First-principles data

Ga4 In3 Mg2 (P-1) by r²SCAN => absorption of a small sphere in water (400 to 700 nm) 5.7 μm²/μm³, absorption of a small sphere in water (700 to 1350 nm) 1.7 μm²/μm³
Tl3YSn2Se6 (C2/m) by r²SCAN+rVV10 => absorption of a small sphere in water (400 to 700 nm) 8.4 μm²/μm³, absorption of a small sphere in water (700 to 1350 nm) 3.4 μm²/μm³
Bi1 In6 Sn1 (P4/mmm) by r²SCAN => absorption of a small sphere in water (400 to 700 nm) 5.9 μm²/μm³, absorption of a small sphere in water (700 to 1350 nm) 1.3 μm²/μm³
Rh1 V1 Zn1 (P4/nmm) by r²SCAN => absorption of a small sphere in water (400 to 700 nm) 9.0 μm²/μm³, absorption of a small sphere in water (700 to 1350 nm) 2.8 μm²/μm³